interstitial H in amorphous In-Sn oxide (In:Sn = 5:1)
functional: DD-PBE0
remark: a learned potential made the glass; not checked against measurements; in r2SCAN it would probably ionise first at most sites; a larger cell would probably lower r2SCAN's barrier at some sites
site-to-site variation (standard deviation) of the lowest single-step migration energy, H moving among metals at charge -1: 0.47 eV

interstitial O in a non-crystalline In-Ga-Zn mixed oxide (In:Ga:Zn = 1:3:2 by moles of metal)
functional: DD-PBE0
remark: a learned potential made the glass; not checked against measurements; it may sooner change its charge at some sites; a lower hop is often missed
standard deviation over sites of the lowest single-hop barrier (charge -2, the spare oxide ion moves on): 0.46 eV

oxygen interstitial (O_i) in amorphous Ga-Zn oxide with Ga:Zn = 5:1
functional: HSE
remark: a learned potential made the glass; not checked against measurements; it may sooner change its charge at most sites; a lower hop is often missed
standard deviation over sites of the lowest single-hop barrier (charge 0, the O-O bond passes to another pair of O): 0.23 eV

interstitial H in a non-crystalline In-Al-Zn mixed oxide (In:Al:Zn = 3:1:2 by moles of metal)
functional: HSE06 (relaxed in HSE06)
remark: a learned potential made the glass; not checked against measurements; in r2SCAN it would probably ionise first at some sites; a larger cell would probably lower r2SCAN's barrier at most sites
SD over sites of the lowest one-hop barrier from H on a metal to a hydroxyl, charge state -1: 0.47 eV

V_O in a-In-La-O (In:La = 5:1)
functional: DD-PBE0
remark: a learned potential made the glass; not checked against measurements; only 4 of 12 sites gave a value; in r2SCAN it would probably ionise first at most sites; a larger cell would probably lower r2SCAN's barrier at most sites
standard deviation among sites of the lowest single-hop migration barrier of the vacancy, charge state 0: 0.79 eV

interstitial Cl in a non-crystalline In-Ga-Zn mixed oxide (In:Ga:Zn = 1:1:4 by moles of metal)
functional: HISS
remark: a learned potential made the glass; not checked against measurements; a lower hop is often missed; one hop doesn't show how mobile it is
site-to-site standard deviation of the lowest single-hop migration barrier of Cl in charge state -1: 0.70 eV

H-occupied O vacancy in amorphous Ga-Sn oxide with Ga:Sn = 1:1
functional: HSE
remark: a learned potential made the glass; not checked against measurements
SD over sites of the lowest one-hop barrier from H on a metal to a hydroxyl, charge state +1: 0.20 eV

interstitial oxygen in amorphous InGaZnO$_4$ quenched at 3 K/ps
functional: HISS
remark: a learned potential made the glass; not checked against measurements; it may sooner change its charge at some sites; a lower hop is often missed
standard deviation over sites of the lowest single-hop barrier (charge -2, the spare oxide ion moves on): 0.39 eV